When SnSi3Ge4 (P3m1, no. 156) (P = 1 GPa) is calculated with PBEsol, the DOS within ~0.2 eV of EF is 0.115 states/eV per atom.
We ran PBEsol+SOC on NiCoO2 (R-3m) (on the lattice of PtCoO2) and found that its DOS within ~0.2 eV of EF is 0.980 states/eV per atom, its maximum local spin moment is 0.660 μB and its maximum absolute site-resolved orbital moment m_orb is 0.080 μB.
We ran r²SCAN on CoCuPd8 (Cmmm) (at 9 GPa) and found that its DOS within ~0.2 eV of EF is 1.032 states/eV per atom, its near-EF spin polarization is -55.20 % and its maximum local spin moment is 2.364 μB.
When Pd2CuIn (P4/mmm) is calculated with PBEsol, the DOS within ~0.2 eV of EF is 0.221 states/eV per atom, the average vF is 6.491 10⁵ m/s, the free-carrier plasma energy averaged over all directions is 4.949 eV, the ħω_p,ab is 4.333 eV, the c-axis Drude plasma frequency is 5.995 eV and the orientationally averaged ρλ figure of merit is 17.37 10⁻¹⁶ Ω m².
When Al5P2As2Bi (R3m, no. 160) (ε_biax = -1% in the (0001) plane) is calculated with optB88-vdW, the DOS within ~0.2 eV of EF is 0.086 states/eV per atom, the ΔE vs. the undeformed cell is 2.118 meV/atom and the half-trace of the in-plane stress tensor (compression negative) is -1.400 GPa.
We ran PBEsol on Ru2Co2Ni (P2/m, no. 10) and found that its DOS within ~0.2 eV of EF is 1.277 states/eV per atom, its near-EF spin polarization is -26.89 % and its maximum local spin moment is 1.753 μB.
We ran SCAN+rVV10 on In3Al2NAs4 (R3m) and found that its DOS within ~0.2 eV of EF is 0.056 states/eV per atom.
We ran optB88-vdW on IrGa2 (Fm-3m) and found that its DOS within ~0.2 eV of EF is 0.444 states/eV per atom, its average vF is 8.531 10⁵ m/s, its Hill-averaged shear modulus GH is 19.58 GPa, its VRH Young's modulus is 55.74 GPa, its stiffness matrix element C11 is 145.6 GPa and its stiffness matrix element C12 is 109.5 GPa.
We ran TM on Y4HfRu (P4/mmm) (on the lattice of Sc4HfRu) and found that its DOS within ~0.2 eV of EF is 0.991 states/eV per atom.
When Ru2FePd5 (I4/mmm, no. 139) is calculated with PBEsol (remark: not the ground state), the DOS within ~0.2 eV of EF is 1.316 states/eV per atom, the near-EF spin polarization is -5.10 %, the Hill-averaged shear modulus GH is 99.19 GPa, the VRH Young's modulus is 260.2 GPa, the stiffness matrix element C11 is 335.2 GPa and the stiffness matrix element C12 is 174.7 GPa.
When molybdenum triselenide (MoSe3) (Imma, no. 74) is calculated with HSE06, the DOS within ~0.2 eV of EF is 0.554 states/eV per atom.
When ZnCdSe2 (P4/mmm, no. 123) is calculated with r²SCAN, the DOS within ~0.2 eV of EF is 0.265 states/eV per atom and the average vF is 3.405 10⁵ m/s.
We ran BLYP on GaAl3 (C2/m, no. 12) and found that its DOS within ~0.2 eV of EF is 0.427 states/eV per atom and its average vF is 12.04 10⁵ m/s.
We ran SOGGA on Ru2Ni (I4/mmm, no. 139) and found that its DOS within ~0.2 eV of EF is 1.186 states/eV per atom, its average vF is 3.792 10⁵ m/s, its Hill-averaged shear modulus GH is 162.0 GPa, its VRH Young's modulus is 411.3 GPa, its stiffness matrix element C11 is 557.8 GPa and its stiffness matrix element C12 is 131.9 GPa.
When Zr3ScCd4 (I4mm, no. 107) (constrained to the Zr3ScAu4 lattice) is calculated with r2SCAN+SOC, the DOS within ~0.2 eV of EF is 0.510 states/eV per atom.
When YRhGe3 (I4mm) is calculated with LDA, the DOS within ~0.2 eV of EF is 0.289 states/eV per atom.